First-principles data

1. LaMg<sub>3</sub>As<sub>3</sub> [R-3]: r²SCAN+rVV10 shear modulus 36.4 GPa, Young's modulus 90.1 GPa, Poisson ratio 0.24, density 4.05 g/cm³, hydrostatic bulk modulus 57.0 GPa, universal anisotropy index 0.23
2. TiVAu [P4/nmm]: r2SCAN interband ε2 (0.5 eV) 49, interband ε2 (0.75 eV) 31, interband ε2 (1 eV) 20, interband ε2 (1.25 eV) 23, interband ε2 (1.5 eV) 25, interband ε2 (2 eV) 25
3. Y<sub>3</sub>CSe<sub>2</sub> [Immm]: r2SCAN daylight through a 10 nm film 55 %, width of hyperbolic range 0.23 eV, mean interband ε2 from 800 to 2500 nm 1.7
4. Ag<sub>2</sub>SnF<sub>8</sub> [C2/m]: r2SCAN elastic constant (C44) 6.6 GPa, elastic constant (C55) 8.7 GPa, elastic constant (C66) 10.7 GPa, elastic constant (C15) -8.1 GPa, elastic constant (C25) -5.0 GPa, elastic constant (C35) -10.1 GPa
5. Eu<sub>4</sub>B<sub>4</sub>O<sub>11</sub>F<sub>2</sub> [C2/c]: r2SCAN magnetisation 1.27 T
6. MnCmO<sub>3</sub> [Pnma]: r²SCAN+U nearest neighbours (Mn–O) 1.92 Å, nearest neighbours (Cm–O) 2.34 Å
7. Cu<sub>6</sub>MnWSe<sub>8</sub> [P-4m2]: r2SCAN magnetic moment 0.2 μB/atom
8. Ca<sub>5</sub>Zn<sub>4</sub>Ga [P4/mmm]: r2SCAN interband ε2 (3 eV) 5.7, interband ε2 (5 eV) 4.5
9. La<sub>2</sub>GdAuO<sub>6</sub> [P-1]: HSE06 calculated band gap 3.4 eV
10. Li<sub>4</sub>MgMnO<sub>6</sub> [C2]: r²SCAN+U magnetic moment 0.1 μB/atom
11. La<sub>2</sub>Ni<sub>2</sub>Ga [C2/c]: r2SCAN reflectance (450 nm) 57 %, reflectance (550 nm) 55 %, reflectance (633 nm) 56 %, reflectance (650 nm) 56 %
12. SrPt2Cd4 [P42/mnm]: r2SCAN formation energy -0.5 eV/atom
13. Sc<sub>3</sub>Pd<sub>3</sub>In<sub>2</sub>Sn [Amm2]: r2SCAN volume 19 Å³/atom
14. Gd<sub>5</sub>AgS<sub>8</sub> [I-4]: r2SCAN electron effective mass 1.00 m_e
15. ZrNb<sub>5</sub>C<sub>4</sub> [C2/m]: r2SCAN electrons per atom (filled shells, Zr 4d) 2.9, electrons per atom (filled shells, Nb 4d) 4.0, band centre from the Fermi level (filled shells, Nb 4d) -2.82 eV, electrons per atom (filled shells, C 2p) 3.2, band centre from the Fermi level (filled shells, C 2p) -4.03 eV
16. Sr<sub>2</sub>Rh<sub>3</sub>CuSb<sub>4</sub> [P-4m2]: r2SCAN reflectance (450 nm) 34 %, reflectance (550 nm) 44 %, reflectance (633 nm) 53 %, reflectance (650 nm) 56 %
17. Cs<sub>2</sub>SrH<sub>2</sub>F<sub>2</sub> [I4/mmm]: r²SCAN+rVV10 shifted to the HSE06 gap refractive index at long wavelengths 1.60, electronic permittivity 2.57, refractive index at 589 nm 1.63, birefringence at long wavelengths 0.008, birefringence at 589 nm 0.009, Abbe number 34
18. CrCo<sub>2</sub> [Cmcm]: r2SCAN magnetisation 1.06 T, spin polarisation at Fermi level -17 %
19. Pd12SnBi3 [P4/mmm]: r2SCAN colour CIELAB (L*) 85, colour CIELAB (a*) 1, colour CIELAB (b*) 1, colour CIELAB (C*) 1
20. MnCo<sub>2</sub>ZnC [P4/mmm]: r2SCAN magnetic moment 1.1 μB/atom
21. C<sub>32</sub>H<sub>26</sub>O<sub>8</sub> [P-1]: HSE06 calculated band gap 2.5 eV
22. FeAuO<sub>3</sub> [C2/m]: r²SCAN+U nearest neighbours (Fe–O) 1.91 Å, nearest neighbours (Au–O) 1.97 Å
23. CsFePO<sub>4</sub> [P2<sub>1</sub>]: r²SCAN+U nearest neighbours (P–O) 1.53 Å, nearest neighbours (Fe–O) 1.98 Å, nearest neighbours (Cs–O) 3.06 Å
24. TmPtAs [P6<sub>3</sub>/mmc]: r2SCAN mean Bader basin volume (Tm) 14.6 Å³, mean Bader basin volume (Pt) 23.1 Å³, mean Bader basin volume (As) 20.5 Å³